DFT results

According to GGA-PBEsol, La2SbSe (Fd-3m, no. 227) has an electronic density of states near the Fermi level (within about 0.4 eV) of 0.432 states/eV per atom and a relative energy E_rel (reference: P4/mmm ordering) of -19.59 meV per atom. At the AM05 level, Sb2Y (P4/nmm, no. 129) (at the lattice parameters of USb2) shows an electronic density of states near the Fermi level (within about 0.4 eV) of 0.650 states/eV per atom.